DFT results

| Crystal | Space group | System | Theory | Remark | Result |
|---|---|---|---|---|---|
| tetragonal Fe₄Co₄PtNi | No. 99 | Mo at the Fe position (MoFe) (site 1 of 4), 1/16 substitution | r2SCAN+rVV10 | - | electronic density of states near the Fermi level (within about 0.4 eV) 0.509 states/eV per atom; spin polarization near the Fermi level -33.63 %; maximum local spin moment 3.144 μB |
| Sr9In3O2 | P-3m1 | neutral In interstitial, 28-atom cell | DFT-r2SCAN | - | electronic density of states near the Fermi level (within about 0.4 eV) 0.794 states/eV per atom |
| monoclinic Ca₂Y₃S₆ | No. 12 | - | SG4 | doubtful | electronic density of states near the Fermi level (within about 0.4 eV) 0.241 states/eV per atom |
| rhombohedral Mg₂NiCu₃ | No. 166 | neutral Mg monovacancy (VMg), cell size N_atoms = 24 | DFT-r2SCAN | - | electronic density of states near the Fermi level (within about 0.4 eV) 0.413 states/eV per atom |
| γ-TiAl | P4/mmm | Rh substituting for Ti, 6.25% Rh | DFT-r2SCAN | - | electronic density of states near the Fermi level (within about 0.4 eV) 0.802 states/eV per atom |
| tetragonal Mn₂B | No. 140 | Mg at the Mn position (MgMn), 1/16 substitution | DFT-PBEsol | doubtful | electronic density of states near the Fermi level (within about 0.4 eV) 0.909 states/eV per atom; spin polarization near the Fermi level 5.95 %; total spin moment m_s of the cell 3.439 μB; maximum local spin moment 0.983 μB |
| hexagonal TaFeGe | No. 189 | Al at the Ge position (AlGe) (next to 6 Fe and 3 Ta), 16.7% Al substitution | HSEsol | doubtful: the cells may be in different spin or electronic states, so their differences needn't come from the stated change | electronic density of states near the Fermi level (within about 0.4 eV) 0.473 states/eV per atom; total spin moment m_s of the cell 15.62 μB |
| orthorhombic Mg₃CdHf₄Bi₄ | No. 38 | - | EV93 | - | electronic density of states near the Fermi level (within about 0.4 eV) 0.468 states/eV per atom |
| La2Pd2Bi | P4/mbm | neutral Pd vacancy, 30-atom cell | DFT-HSE06 | - | electronic density of states near the Fermi level (within about 0.4 eV) 0.512 states/eV per atom |
| trigonal ZrTiSe₃Te | No. 156 | neutral Te-on-Ti antisite defect (TeTi), cell size N_atoms = 54 | DFT (LDA) | - | electronic density of states near the Fermi level (within about 0.4 eV) 0.301 states/eV per atom |
| tetragonal ZrVGe | No. 139 | Ti at the vanadium position (Ti_V), 1/10 substitution | r2SCAN+SOC | - | electronic density of states near the Fermi level (within about 0.4 eV) 0.593 states/eV per atom |
| Ta2VMoC2 | P3m1 | neutral V-on-Mo antisite, 24-atom cell | DFT-HSE06 | - | electronic density of states near the Fermi level (within about 0.4 eV) 0.329 states/eV per atom |